{"formula": "amorphous InGaZnO4 with 6.9 OH per nm²", "case": "C atom (in C5H8InO3; bonded to 3 H and C; one of 2 alike) of the adsorbed product of the step O-In(acac)2* + H2O → O-In(OH)(acac)* + Hacac (earlier: In(acac)3 binds at O-H and loses acac as Hacac), coverage 0.86 per nm²", "xc": "r2SCAN ΔSCF on r2SCAN+rVV10 geometries", "remark": "not checked against measurements; one small patch, and a learned potential made the glass; the surface is metastable, as it has a lower form; the product may have lower forms", "core-level C 1s binding-energy shift (relative to C bonded to 3 H and C in gaseous In(acac)3) [eV]": -0.72, "initial-state part of the C 1s shift (relative to C bonded to 3 H and C in gaseous In(acac)3) [eV]": 0.09, "final-state (screening) part of the C 1s shift (relative to C bonded to 3 H and C in gaseous In(acac)3) [eV]": -0.81}